{"formula": "ruthenium on the Ni sublattice at the Σ3 (112)[1-10] symmetric tilt grain boundary in NiAl with the CsCl structure", "case": "solute coverage 1.24 atoms/nm²", "xc": "RPBE", "remark": "not checked against measurements", "segregation energy at the most favourable site relative to the corresponding bulk NiAl site, negative if bound [eV]": -0.11}